DFT results

TASK predicts that a missing gallium atom with added H near the interface of amorphous SiO2 on amorphous InGaZnO4 (2.6 Å into the amorphous InGaZnO4 from interface 1) (remark: one site in one model; one charge is only metastable; the glass itself may hold the carrier; includes a wider rearrangement of the stack; the same calculation in HSE06 missed its lab check) has an E(+3/+2) − EV, with EV of amorphous InGaZnO4 of -0.09 eV and an E(+2/+1) − EV, with EV of amorphous InGaZnO4 of -0.20 eV.